Computed values

1. atomic H on Si-precovered Ir(111) (16.5 Si/nm²), lateral cell area: 1.03 nm²: RPBE//rev-vdW-DF2 (remark: the same calculation in rev-vdW-DF2 missed its lab check on clean surfaces; the layer has a lower arrangement that the search missed; the layer is metastable) formation energy relative to H₂(g) -0.54 eV, change in E_ads with respect to the pristine surface (positive = less strongly bound) -0.17 eV
2. N on O's site in amorphous InGaZnO4 of low density (5.53 g/cm³), at an O site originally bonded to Ga at 1.90 Å, Zn at 2.02 Å, In at 2.11 Å, Zn at 2.12 Å, Fermi level at the conduction band minimum, against ½N2 and ½O2: r²SCAN (remark: a learned potential made the glass; not checked against measurements, and a related check on crystals missed; a single hole may be bound too weakly; one site in one model) ΔEf (charge 0) 4.69 eV
3. SiH₃SiH₂SiH₂ on the Si-terminated tetragonal MoSi₂(112) surface at an initial O coverage of 12.1 atoms/nm², lateral cell area: 1.24 nm²: RPBE//rev-vdW-DF2 (remark: the same calculation in rev-vdW-DF2 missed its lab check on clean surfaces; the surface itself rearranges; the layer has a lower arrangement that the search missed; may include a further rebuilding of the surface) formation energy ΔEf with respect to gaseous SiH₄ and H₂ 0.56 eV, change in E_ads with respect to the pristine surface (positive = less strongly bound) 0.75 eV
4. CH₃CHCHC adsorbate on a Sc/Si-terminated ScSi(010) slab (bulk axes c < a < b): optB88-vdW//rev-vdW-DF2 (remark: the same calculation in rev-vdW-DF2 missed its lab check; the program warned about an electronic state) formation energy ΔEf with respect to gaseous CH₄ and H₂ 3.66 eV
5. O-site N in amorphous In-Ga mixed oxide ([In]:[Ga] = 1:1), O position with first-shell Ga at 1.84, 1.85 Å and In at 2.18 Å in the undefected host, EF at the CB minimum, (1/2)N₂ and (1/2)O₂ as energy references: DD-PBE0 (remark: a learned potential made the glass; not checked against measurements, and a related check on crystals missed; a single hole may be bound too weakly; one site in one model) ΔEf (charge 0) 4.70 eV
6. B2* on Mo(110): RPBE//rev-vdW-DF2 (remark: the same calculation in rev-vdW-DF2 missed its lab check) formation energy ΔEf with respect to gaseous BH₃ and H₂ -1.81 eV
7. Al(C₂H₅)(acac) adsorbed on the Al/Ni-terminated (110) surface of NiAl, acac: acetylacetonate: optB88-vdW//rev-vdW-DF2 (remark: the same calculation in rev-vdW-DF2 missed its lab check) formation energy referenced to solid Al and gas-phase CH₄, H₂O and H₂ 3.17 eV
8. amorphous indium gallium oxide (In:Ga = 1:5 in atomic ratio) with interstitial oxygen, at a site where it rests at charge 0 as a peroxide ion, with O bonded to Ga at 1.85 Å, Ga at 2.34 Å, and O bonded to Ga at 1.96 Å, In at 2.18 Å, Fermi level at the conduction band minimum, against ½O2: DD-PBE0 (remark: a learned potential made the glass; not checked against measurements, and a related check on crystals missed; a single hole may be bound too weakly; one site in one model; includes a lasting rearrangement of the glass) ΔEf (charge -1) -0.58 eV
9. TiCp adsorbed on Si-terminated TiSi(210) (axes b < c < a): r2SCAN+rVV10//rev-vdW-DF2 (remark: the same calculation in rev-vdW-DF2 missed its lab check) reaction energy of formation from solid titanium, gaseous CH₄ and gaseous H₂ 4.66 eV
10. SiF₂CH₃ adsorbed on the Si-terminated NbSi₂(10-12) surface: rev-vdW-DF2 (remark: this method missed its lab check) formation energy referenced to gas-phase CH₄, SiH₄, HF and H₂ -2.96 eV
11. vacant O site near the interface of the HfO₂/SiO₂ stack on the (001) face of Si, 1.6 Å into the amorphous SiO2 from interface 2, the first interface of SiO2 with HfO2, at a site bonded to 2 Si, Fermi level at the VBM of Si, against O2 molecules: r²SCAN (remark: one site in one model; not checked against measurements) ΔEf, charge state 0 5.32 eV
12. CCCHCO* on Cu(111): rev-vdW-DF2 (remark: this method missed its lab check) E_form (ref. CH₄(g), H₂O(g), H₂(g)) 7.61 eV
13. SiBrCH₃ on tetragonal WSi₂(112) with Si termination: optB88-vdW//rev-vdW-DF2 (remark: the same calculation in rev-vdW-DF2 missed its lab check) formation energy referenced to gas-phase CH₄, SiH₄, HBr and H₂ -1.48 eV
14. MoC [P-6m2], neutral C vacancy: r²SCAN (remark: not checked against measurements) formation energy referenced to diamond 2.10 eV
15. N_O in amorphous In-Ga-Zn-O (In:Ga:Zn = 1:3:2), O site with d(O–Ga) = 1.85 Å, d(O–In) = 2.06, 2.12 Å and d(O–Zn) = 2.47 Å in the defect-free cell, εF at CBM, μ = ½E(N₂) and ½E(O₂): HISS (remark: a learned potential made the glass; not checked against measurements, and a related check on crystals missed; one site in one model) ΔEf (charge +1) 7.20 eV, ΔEf (charge -1) 3.41 eV
16. CH₃CCHC* on Ru(10-11): rev-vdW-DF2 (remark: this method missed its lab check) formation energy ΔEf with respect to gaseous CH₄ and H₂ 2.57 eV